Crystal & Space group & Theory & Computed band gap [eV] \\
\hline
Os2Zr2Ba3O12 & P63/mmc & r2SCAN meta-GGA & 1.1 \\